DFT results

PBEsol on HSE06 geometries run on alpha-quartz germanium dioxide, N_{O}-Y_{Ge}, charge 0, spin 1, about C1 symmetry, nucleus: Ge with 3 O at 1.74 Å and 1 N at 1.87 Å, 1.87 Å from the atom with the most spin (remark: the isotropic part lacks core polarization) finished: a_iso(⁷³Ge) = 22.9 MHz, ⁷³Ge axial hyperfine parameter b (defined by A∥ = a + 2b) = 0.55 MHz
HSE run on diamond-cubic germanium in Fd-3m, No. 227, C_{Ge}-V_{Ge}, at the measured lattice, charge -2, spin 1, about Cs symmetry, nucleus: Ge with 4 Ge at 2.44 to 2.48 Å, 3.55 Å from the atom with the most spin, mean of 2 alike (remark: the isotropic part lacks core polarization) finished: a_iso(⁷³Ge) = -7.40 MHz, ⁷³Ge axial hyperfine parameter b (defined by A∥ = a + 2b) = -1.43 MHz
HSE run on zinc-blende SiGe in F-43m, B on Ge's site next to interstitial F, an ordered alloy, charge -1, spin 1/2, about Cs symmetry, nucleus: Ge with 4 Si at 2.40 to 2.41 Å, 3.25 Å from the atom with the most spin (remark: this charge is never the stable one; probably depends on the cell's size; the isotropic part lacks core polarization) finished: a_iso(⁷³Ge) = -22.6 MHz, ⁷³Ge axial hyperfine parameter b (defined by A∥ = a + 2b) = 0.50 MHz